We ran LAK on r2SCAN geometries on an O atom (bonded to 1 In, 1 Ga and 1 Zn; to 1 In, 1 Ga and 2 Zn without the defect; 2.65 Å from the defect) at interstitial H (charge -1; as a hydroxyl; nearest metals Zn at 2.6 Å, Ga at 2.7 Å, In at 2.7 Å, Zn at 2.8 Å and Ga at 2.8 Å) in amorphous InGaZnO4 (remark: such values missed their lab check; a learned potential made the glass; metals trap two of the electrons, and in HSE06 such forms are almost never as stable as charge +1) and found that its ¹⁷O quadrupolar coupling constant C_Q is 4.47 MHz. When AlCl adsorbed on α-cristobalite SiO2(101) with 4.9 single silanols per nm² (coverage 0.61 per nm², intact) is calculated with r2SCAN+rVV10 (remark: at best metastable, as a reacted form is lower in r2SCAN+rVV10), the adsorption-induced deformation energy of the surface is 0.25 eV, the adsorbate deformation energy is 0.04 eV, the interaction energy between the distorted adsorbate and distorted surface is -1.03 eV, the E_ads,nl (nonlocal dispersion part of the adsorption energy) is -0.15 eV, the change in vibrational zero-point energy (ZPE) due to adsorption is 0.03 eV and the harmonic wavenumber of the highest-frequency adsorbate mode is 412 cm^-1. When Au on Mo's site at the 1/2⟨111⟩ edge dislocation in Mo in Im-3m (Burgers vector 1/2⟨111⟩, line along ⟨112⟩, glide plane (110), one defect per 7.7 Å of line) is calculated with RPBE on PBEsol geometries (remark: the same calculation in r2SCAN missed its lab check in other metals), the binding energy to the dislocation (positive = attractive) is 1.08 eV. We ran PBEsol ΔSCF on r2SCAN+rVV10 geometries on a Mo atom (in ClMoO2; bonded to 2 O and Cl, and to 3 O of the surface) of the adsorbed product of the step O-H* + MoO2Cl2 → O-MoO2Cl* + HCl on hydroxylated monoclinic HfO2(001), with 7.6 bridging OH per nm² (coverage 0.95 per nm²) (remark: its lab check passed, but had no case like this; its calibration, in a metal, may not carry over; the product may have lower forms; less sure, as electrons probably drifted into a level that the hole pulls down; functionals disagree widely; less sure for a transition metal in a compound) and found that its binding energy E_b of the molybdenum 3d5/2 level with respect to the vacuum level of the surface without adsorbates (calibrated to one measured line) is 237.02 eV. When Zn_Ga in free-standing monolayer GaSe is calculated with rev-vdW-DF2 (remark: a lower bound, as the guest's own compounds aren't counted; not checked against measurements), the neutral-state formation energy at Ga-rich chemical potentials, with hexagonal close-packed zinc as the Zn source is 0.85 eV and the neutral-state formation energy at Se-rich chemical potentials, with hexagonal close-packed zinc as the Zn source is -0.21 eV. We ran r2SCAN on polar orthorhombic (Pca21) HfO2 with Si on 6.25% of the cation sites ((111) film at +1% biaxial strain, one quasi-random Hf30Si2O64 cell, uniform polarization reversal through the tetragonal structure) (remark: not checked against measurements; the tetragonal structure is distorted) and found that its activation barrier for ferroelectric switching is 15.5 meV per formula unit, its reaction energy of polarization switching, E_final − E_initial, without dopant rearrangement is -2.0 meV per formula unit and its c-axis spontaneous polarization, half the polarization change on switching is 33.0 μC/cm2. We ran binary-encounter-Bethe (BEB) theory on Hartree-Fock orbitals with an ωB97M-V threshold on gaseous YCl3 (name: yttrium trichloride) (remark: not checked against measurements; Hartree-Fock's electronic state may differ from DFT's) and found that its maximum total electron-impact ionization cross section is 13.1 Å² and its electron energy at which the ionization cross section peaks is 70 eV. We ran PBEsol on Cl interstitial in an Mo(110)-electroded amorphous Al₂O₃ stack (distance to the outermost electrode plane 2.6 Å, interface 1, sheet density 8.9×10¹³ cm⁻²) (remark: one site in one model) and found that its number of electrons transferred from the defect to the electrode (Bader) is -0.43 and its chlorine Bader charge is -0.74 e. We ran rev-vdW-DF2//r2SCAN+rVV10 on the reaction HfCp2Me2 → Hf(C5H5)2Me* + Me* (HfCp2Me2 = bis(cyclopentadienyl)dimethylhafnium) at a full inhibitor layer of butanal (bound by butanal → C4H7O* + ½ H2; 4.0 per nm²) on clean (110) surface of tungsten (surface cell area 1.48 nm²) (remark: not checked against measurements; other bonds change too; the inhibitors move aside, over an unknown barrier; the top may be a constrained point on the way into the layer) and found that its ΔE_TS (vs. separated reactants) is -0.14 eV and its increase in TS energy caused by the inhibitor, relative to the uninhibited surface, each at its best site is 1.74 eV. We ran LAK on r2SCAN geometries on an O vacancy (charge +1; the missing O was bonded to 1 In, 1 Ga and 2 Zn; nearest metals Ga at 1.7 Å, Zn at 2.2 Å, In at 2.4 Å, Zn at 2.9 Å and Ga at 3.2 Å) in a-InGaZnO (In:Ga:Zn = 1:1:2) (remark: not checked against measurements; a learned potential made the glass; this form is never the stable one in HSE06) and found that its second-moment width √M_2 of the full In, Ga and H ESR hyperfine envelope is 64.9 mT, its square root of the second central moment of the full EPR spectrum due to In, Ga and H hyperfine interactions without the nucleus contributing most is 8.5 mT and its normalized participation ratio of the spin density (~160-atom cell) is 0.045. We ran PBEsol on r2SCAN geometries on slip by 1/2[11̄0] on the (110) plane in AlP in F4̄3m, no. 216 (remark: not checked against measurements) and found that its unstable SFE with both in-plane and out-of-plane relaxation is 1404 mJ/m². When dissociation of adsorbed CCHCHCHCHC into CCHCHCCHC* and H* on Si-terminated C54 TiSi₂(111) is calculated with harmonic transition-state theory on optB88-vdW//rev-vdW-DF2 (remark: the same calculation in rev-vdW-DF2 missed its lab check on barriers; the surface itself rearranges; the barrier may be far too high, as the path may not begin at the reactant's lowest pose), the log10 of the forward rate constant in s⁻¹ at 200 °C is 0.2, the log10 of the forward rate constant in s⁻¹ at 300 °C is 2.4, the log10 of the forward rate constant in s⁻¹ at 400 °C is 3.9 and the lg(k_rev/s⁻¹) at 300 °C, site-normalised, unit coverages is 1.8. We ran rev-vdW-DF2//r2SCAN+rVV10 on Br2 adsorbed on Si(100)-(2×1), with one OH and one H on each dimer, and every OH on the same side of the row (coverage 0.85 per nm², reacted: split into 2 × Br (on Si), 1 Br-Br bond opened) (remark: not checked against measurements; other products may be lower) and found that its adsorption energy of the reacted state relative to the gas-phase molecule (negative if exothermic) is -2.61 eV. We ran transition-state theory on ωB97M-V//r2SCAN+rVV10 on isopropoxodimethylaluminium adsorbed on amorphous Si₃N₄ with surface densities of 4.3 NH₂ and 4.3 NH per nm² (surface cell area 1.16 nm²) (remark: not checked against measurements; one patch of a glass that a learned potential made; the slab has a lower form) and found that its k_B T² d ln k_des/dT for molecular desorption at 250 °C is 1.89 eV, its base-10 logarithm of the rate constant for desorption of the intact molecule in s⁻¹ at 150 °C is -2.2, its base-10 logarithm of the rate constant for desorption of the intact molecule in s⁻¹ at 250 °C is 2.2, its base-10 logarithm of the rate constant for desorption of the intact molecule in s⁻¹ at 350 °C is 5.1 and its base-10 logarithm of the rate constant for desorption of the intact molecule in s⁻¹ at 450 °C is 7.2. We ran LC-ωPBE-D3(BJ)/SMD//B3LYP-D4 on the aqueous cleavage of the Si-P bond of SiH2(OH)-PH2 (a cluster model of phosphorus-doped silicon) by water (extra explicit H2O: 3, medium: pure water, mechanism: associative) (remark: this method missed its lab check; the change with temperature is unreliable) and found that its log10 of the per-bond transition state theory rate in s⁻¹ at 80 °C in pure H2O is -2.6 and its log10 of the per-bond transition state theory rate in s⁻¹ at 160 °C in pure H2O is -1.1. When SiHMe3 adsorbed on Ru(0001), with a quarter layer of O in hcp hollows (2×2) (not dissociated, surface concentration 0.99E14 cm-2) is calculated with r2SCAN+rVV10 (remark: not checked against measurements; at best metastable, as a reacted form is lower in r2SCAN+rVV10), the adsorption energy, negative when adsorption is favourable is -1.37 eV. When the reaction MoO2Br2 → MoO2Br* + Br* on amorphous Ta₂O₅ surface bearing 4.7 OH groups per nm² (surface cell area 1.27 nm²) is calculated with r2SCAN+rVV10 (remark: one patch of a glass that a learned potential made; other bonds change too; the saddle may be that of another motion; the slab has a lower form), the Bader charge on the reacting Ta atom in the transition state is 2.96 e, the Bader charge on the reacting O atom in the transition state is -1.13 e, the Bader charge on the reacting Mo atom in the transition state is 2.51 e and the Bader charge on the reacting Br atom in the transition state is -0.55 e. We ran PBE0-D3(BJ)//ωB97X-D3(BJ) on the gas-phase dissociative ionization e⁻ + SiMe2(nPr) → SiMe(nPr)⁺ + CH3 + 2 e⁻ (remark: not checked against measurements) and found that its thermodynamic threshold energy at 0 K is 10.04 eV. We ran r2SCAN on a substrate-free layer, 2.3 nm thick, parallel to the (111) plane of Al in Fm3̄m, no. 225 (10 monolayers) and found that its density of states at the Fermi level is 0.365 states/(eV atom). We ran scalar-relativistic PBE0 on an isolated pair of neutral Cr and Ru atoms (lowest electronic state found, relative to the separate atoms) (remark: not checked against measurements) and found that its energy relative to the separated atoms at R = 0.25 Å is 10756.4 eV, its energy relative to the separated atoms at R = 0.3 Å is 7029.1 eV, its energy relative to the separated atoms at R = 0.35 Å is 4698.7 eV, its energy relative to the separated atoms at R = 0.4 Å is 3277.4 eV, its energy relative to the separated atoms at R = 0.45 Å is 2350.2 eV and its energy relative to the separated atoms at R = 0.5 Å is 1723.7 eV. We ran PBE0-D3(BJ)//ωB97X-D3(BJ) on the gas-phase dissociative ionization e⁻ + MoCp(CO)2(NO) → MoCp(CO)(NO) + CO⁺ + 2 e⁻ (remark: not checked against measurements) and found that its thermodynamic threshold energy at 0 K is 16.32 eV. When Cr replacing Si (Cr_Si) in zinc-blende SiGe (alloy with ordered site occupancy, spin-only moment 2 μ_B at charge state 0, 3 μ_B at charge state -1) is calculated with HSE06 (remark: may be a broken-symmetry spin state; such barriers missed their lab check, and real ones can be far lower), the activation barrier for capture of an electron at charge 0, Marcus model is 0.19 eV and the ΔE_b for h⁺ capture (Marcus), initial charge state -1 is 0.46 eV. We ran r2SCAN on Os on Ga's site in β-Ga2O3 in C2/m (in its lowest form at each charge) (remark: the supercell may bias an open shell's anisotropy; not checked against measurements) and found that its slope of the defect formation energy versus biaxial strain in the (001) plane (tensile positive) for charge state 0 is -96 meV/% and its strain coefficient of the formation energy for uniaxial stress along [100], tension positive, charge state q = 0 is -10 meV/%. When an O atom (bonded to 1 In and 3 Zn at 1.92 to 2.19 Å) (the higher in coupling of 2 such) in a-InGaZnO (In:Ga:Zn = 1:1:4) (pristine structure from quench run 3) is calculated with r2SCAN (remark: such values missed their lab check; a learned potential made the glass), the ¹⁷O quadrupolar coupling constant C_Q is 3.58 MHz and the quadrupolar asymmetry parameter η_Q is 0.45.